Computed values

Crystal	Symmetry	Method	Remark	Magnetization M [μB/atom]
Cu2Hg2O5	I41/a	r2SCAN+rVV10	-	0.0
YGeRuO₆	P312	r2SCAN meta-GGA	-	0.0
V₃In₂Sn₅	C2/m	r2SCAN meta-GGA	the magnetic order is undecided	0.1
K₂SnSi₃O₉	R3	r2SCAN meta-GGA	-	0.0